Simulation summary

formula; space group; system; method; remark; result; lab value
Au2S; Pn-3m, cubic; -; DFT-PBEsol; -; hole mass (harmonic mean over directions) 0.404 m_e; -
CaMg2N2; P-3m1, trigonal; -; DFT-PBEsol; -; "hole mass (harmonic mean over directions) 0.456 m_e; shear modulus (Hill average) 77.67 GPa; Young's modulus (Hill average) 187.9 GPa; elastic constant C11 223.4 GPa; elastic constant C12 66.58 GPa"; -
NaN3; R-3m, rhombohedral; -; DFT-PBEsol; -; "hole mass (harmonic mean over directions) 2.232 m_e; elastic constant C11 34.58 GPa; elastic constant C12 12.62 GPa; elastic constant C13 20.32 GPa; elastic constant C33 94.34 GPa"; -
YGaN2; P-4m2, tetragonal; ε_biax = -2% in the (001) plane; DFT-PBE; -; "hole mass (harmonic mean over directions) 1.405 m_e; energy relative to the unstrained cell 5.377 meV/atom; mean in-plane stress, positive in tension -2.894 GPa"; -
Al2AsSb; P-4m2, tetragonal; ε_biax = +0.75% in the (001) plane; DFT-PBEsol; -; "hole mass (harmonic mean over directions) 0.182 m_e; shear modulus (Hill average) 33.45 GPa; Young's modulus (Hill average) 84.56 GPa; elastic constant C11 110.0 GPa; elastic constant C12 25.01 GPa"; -
TiSiC2; P-4m2; on the lattice of GeSiC2; DFT-PBE; -; hole mass (harmonic mean over directions) 1.194 m_e; -
chalcopyrite-type LiPN2; -; uniaxially strained by -1% along [100]; DFT-PBEsol; doubtful; hole mass (harmonic mean over directions) 1.275 m_e; -
wurtzite BeTe; -; -; GLLB-SC; -; hole mass (harmonic mean over directions) 0.374 m_e; -
C; Fd-3m, cubic; ε_biax = +1% in the (001) plane; GFN1-xTB (tight binding); -; "hole mass (harmonic mean over directions) 0.420 m_e; energy relative to the unstrained cell 4.089 meV/atom; mean in-plane stress, positive in tension 11.61 GPa"; C (diamond, Fd-3m): hole mass 1.1 m_e (single crystal, 1e+16 carriers per cm³, 300 K, type IIb, p-type, optical)
CsAu; Pm-3m, cubic; ε_biax = +2.4% in the (110) plane; WC; -; hole mass (harmonic mean over directions) 0.128 m_e; -
cubic Rb2Se; -; (001) biaxial strain, ε∥ = -2.25%, ε⊥ = 0; revTPSS; doubtful; hole mass (harmonic mean over directions) 2.473 m_e; -
Ga2AlN3; I-4m2, tetragonal; -; DFT-PBEsol; -; "hole mass (harmonic mean over directions) 0.460 m_e; shear modulus (Hill average) 109.2 GPa; Young's modulus (Hill average) 275.9 GPa; elastic constant C11 376.0 GPa; elastic constant C12 55.32 GPa"; -
Mg3ZnO4; Pm-3m, cubic; ε_biax = -1% in the (001) plane; DFT-r2SCAN; doubtful; hole mass (harmonic mean over directions) 0.905 m_e; -
Cu4ICl3; P-43m, cubic; -; DFT-PBEsol; -; "hole mass (harmonic mean over directions) 0.594 m_e; shear modulus (Hill average) 12.65 GPa; Young's modulus (Hill average) 35.35 GPa; highest zone-centre vibration of the computed cell 232.7 cm⁻¹; energy of mixing from CuI and CuCl in the F-43m structure 16.97 meV/atom; Poisson's ratio (Hill average) 0.397"; -
ScGaN2; R-3m; on the lattice of ScInN2; r2SCAN+rVV10; -; hole mass (harmonic mean over directions) 0.608 m_e; -
antifluorite Na2Se; -; under 2 GPa; mBJ; doubtful; hole mass (harmonic mean over directions) 1.504 m_e; -